Calculated properties

Calculations on the (0001) surface of Ni3N (space group P6322) (ending in half a plane of N over 3 Ni) with r2SCAN yield an electron work function of 5.40 eV.
With r2SCAN with HSE06 band edges, we obtain for Al_Zn in ZnIn2SnP4 (space group #121) (in the growth that favours it most) a formation energy for E_F in the middle of the band gap of 0.02 eV.
With r2SCAN, we obtain for neutral V_Si in YCo5Si3 (space group #176) (site 6h at 0.25 0.13 0.25, Si-rich) a formation energy of the unrelaxed defect of 3.85 eV and a change in net magnetic moment of 4.3 Bohr magnetons.
With r2SCAN, we obtain for a (111) slab of beta-Mn-type Mo3Al2C (3 Al termination above 3 Mo) an electron work function of 4.37 eV.
With r2SCAN+rVV10, we obtain for neutral V_Se in CdAlAsSe (space group #160) (Se-rich) an energy of formation of 2.65 eV.
With r2SCAN+rVV10 with HSE06 band edges, we obtain for K_B in h-boron nitride (in the growth that favours it most) a formation energy for E_F in the middle of the band gap of 6.61 eV.
With r2SCAN, we obtain for the (102) surface of Mg2HgZnS4 (space group I-42m) (ending in Mg2HgZnS4 over Mg2HgZnS4) a perpendicular relaxation of the outermost sulfur atoms away from the slab's central plane of 0.12 Å, a perpendicular relaxation of the outermost zinc atoms away from the slab's central plane of -0.46 Å, a perpendicular relaxation of the outermost magnesium atoms away from the slab's central plane of -0.40 Å and a perpendicular relaxation of the outermost mercury atoms away from the slab's central plane of -0.44 Å.
With r2SCAN+rVV10 with HSE06 band edges, we obtain for Te_Se in SrCaTeSe (space group #160) (in the growth that favours it most) a formation energy for E_F in the middle of the band gap of -0.03 eV.